{"formula": "C at an asymmetric GB (Σ75, 52.2°, (3 4̄ 0)/(2 1̄1 10)) in RuAl (CsCl prototype)", "case": "lowest-energy decoration found, 3.0 solute atoms per nm²", "xc": "r2SCAN meta-GGA", "remark": "not checked against measurements; the solute changed the boundary's structure", "mean E_seg per solute atom (vs. most stable site in bulk RuAl, negative = bound) [eV]": -1.37}